PBEsol on r²SCAN geometries gives the intrinsic-type stacking fault on the (111) plane of InP (indium(III) phosphide) in F-43m (under 2% compressive biaxial strain in the plane) a step in an electron's potential energy across the fault (going towards the cation face) of 0.009 eV. LDA on r²SCAN geometries predicts that the (111) coherent twin boundary in BAs (boron arsenide) in F-43m (a rotation twin, under 2% compressive biaxial strain in the plane) has a step in an electron's potential energy across the fault (going towards the cation face) of -0.019 eV. LDA on r²SCAN geometries gives the single-layer Shockley stacking fault, (3,1) in Zhdanov's notation, in the (0001) plane of SiC (silicon carbide) in P63mc (4H polytype, Zhdanov numbers counted towards the Si face, under 2% compressive biaxial strain in the plane) a step in an electron's potential energy across the fault (going towards the cation face) of 0.003 eV. PBEsol on r²SCAN geometries predicts that the (111) coherent twin boundary in BN (boron nitride) in F-43m (a rotation twin, under 2% tensile biaxial strain in the plane) has a step in an electron's potential energy across the fault (going towards the cation face) of 0.053 eV. PBEsol on r²SCAN geometries predicts that the coherent twin boundary on (111) in CdTe in F-43m (a rotation twin, under 3% tensile strain along the plane's normal, counting the work against that constant stress) has a step in an electron's potential energy across the fault (going towards the cation face) of 0.003 eV. LDA on r²SCAN geometries predicts that the (111) coherent twin boundary in AlAs (aluminum arsenide) in F-43m (a rotation twin, under 3% compressive strain along the plane's normal, counting the work against that constant stress) has a step in an electron's potential energy across the fault (going towards the cation face) of 0.034 eV. PBEsol on r²SCAN geometries gives the I2-type BSF on (0001) in AlN (aluminum nitride) in P63mc a step in an electron's potential energy across the fault (going towards the cation face) of -0.547 eV. HSE06 on r²SCAN geometries predicts that the (111) coherent twin boundary in AlSb (aluminum antimonide) in F-43m (a rotation twin, under 3% compressive strain along the plane's normal, counting the work against that constant stress) has a step in an electron's potential energy across the fault (going towards the cation face) of 0.008 eV. PBEsol on r²SCAN geometries predicts that the intrinsic-type stacking fault on the (111) plane of ZnTe (zinc telluride) in F-43m has a step in an electron's potential energy across the fault (going towards the cation face) of -0.022 eV. PBEsol on r²SCAN geometries predicts that the extrinsic stacking fault (ESF) on (111) in BeSe (beryllium selenide) in F-43m has a step in an electron's potential energy across the fault (going towards the cation face) of -0.015 eV. LDA on r²SCAN geometries gives the extrinsic stacking fault (ESF) on (111) in BeTe (beryllium telluride) in F-43m a step in an electron's potential energy across the fault (going towards the cation face) of -0.051 eV. LDA on r²SCAN geometries predicts that the (111) coherent twin boundary in GaAs (gallium(III) arsenide) in F-43m (a rotation twin, under 2% compressive biaxial strain in the plane) has a step in an electron's potential energy across the fault (going towards the cation face) of -0.010 eV.